Computed values

r2SCAN+rVV10 gives Bi2GeTe5 [P-1, No. 2] a modulus of rigidity of 11 GPa and an E of 29 GPa.
HSE06 gives ilmenite-type nickel titanium trioxide a computed smallest direct gap of 4.40 eV, a density of 5.11 g cm⁻³ and a signed distance to the hull of all other phases (positive above) of 0 meV/atom. In experiments on it, the density is 5 g/cm³ (hexagonal, 298 K).